DFT results

Crystal  Symmetry  Theory  Result
Fe8Ir  #139  r2SCAN  unsigned on-site spin magnetic moment (Fe, w/ SOC) 2.88 μB; unsigned on-site spin magnetic moment (Ir, w/ SOC) 0.65 μB; net spin magnetic moment including spin–orbit interaction 22.54 μB per formula unit
Nb3Ni3Rh2  Pmmm  r2SCAN  imaginary part of the interband dielectric function at 0.5 eV 53; imaginary part of the interband dielectric function at 0.75 eV 52; imaginary part of the interband dielectric function at 1 eV 52; imaginary part of the interband dielectric function at 1.25 eV 61; imaginary part of the interband dielectric function at 1.5 eV 51; imaginary part of the interband dielectric function at 2 eV 36